Simulation summary

When an isolated neutral Ru–Pb atom pair (energy: CM frame, scattering: classical, potential: repulsive part, state: lowest found) is calculated with scalar-relativistic ωB97M-V (remark: not checked against measurements), the diffusion cross section at 100 eV is 5.70 Å², the diffusion cross section at 300 eV is 3.70 Å², the diffusion cross section at 1000 eV is 2.12 Å² and the diffusion cross section at 3000 eV is 1.19 Å². We ran scalar-relativistic MP2 on an isolated pair of neutral Na and Os atoms (lowest electronic state found, classical scattering by the repulsive part of the potential, by centre-of-mass energy) (remark: not checked against measurements) and found that its diffusion cross section at 100 eV is 3.64 Å², its diffusion cross section at 300 eV is 2.18 Å² and its diffusion cross section at 1000 eV is 1.12 Å². When an isolated pair of neutral Sr and Ir atoms (lowest electronic state found, classical scattering by the repulsive part of the potential, by centre-of-mass energy) is calculated with scalar-relativistic PBE0 (remark: not checked against measurements), the diffusion cross section at 100 eV is 4.88 Å², the diffusion cross section at 300 eV is 3.27 Å², the diffusion cross section at 1000 eV is 1.91 Å² and the diffusion cross section at 3000 eV is 1.05 Å². We ran scalar-relativistic CCSD(T) on an isolated pair of neutral Ge and Os atoms (lowest electronic state found, classical scattering by the repulsive part of the potential, by centre-of-mass energy) (remark: not checked against measurements; less sure, as one determinant describes the pair poorly) and found that its diffusion cross section at 100 eV is 4.59 Å². We ran scalar-relativistic CCSD(T) on an isolated neutral Ca–Lu atom pair (energy: CM frame, scattering: classical, potential: repulsive part, state: lowest found) (remark: not checked against measurements; less sure, as one determinant describes the pair poorly) and found that its diffusion cross section at 100 eV is 4.30 Å², its diffusion cross section at 300 eV is 2.60 Å² and its diffusion cross section at 1000 eV is 1.41 Å². When an isolated pair of neutral K and Co atoms (lowest electronic state found, classical scattering by the repulsive part of the potential, by centre-of-mass energy) is calculated with scalar-relativistic LDA (remark: not checked against measurements), the diffusion cross section at 100 eV is 2.93 Å², the diffusion cross section at 300 eV is 1.78 Å², the diffusion cross section at 1000 eV is 0.970 Å² and the diffusion cross section at 3000 eV is 0.468 Å². We ran scalar-relativistic PBE0 on an isolated neutral Ne–K atom pair (energy: CM frame, scattering: classical, potential: repulsive part, state: lowest found) (remark: not checked against measurements) and found that its diffusion cross section at 100 eV is 2.60 Å², its diffusion cross section at 300 eV is 1.38 Å², its diffusion cross section at 1000 eV is 0.642 Å² and its diffusion cross section at 3000 eV is 0.257 Å². We ran scalar-relativistic r²SCAN on an isolated neutral Tc–Ba atom pair (energy: CM frame, scattering: classical, potential: repulsive part, state: lowest found) (remark: not checked against measurements) and found that its diffusion cross section at 100 eV is 5.30 Å², its diffusion cross section at 300 eV is 3.50 Å², its diffusion cross section at 1000 eV is 1.97 Å² and its diffusion cross section at 3000 eV is 1.07 Å².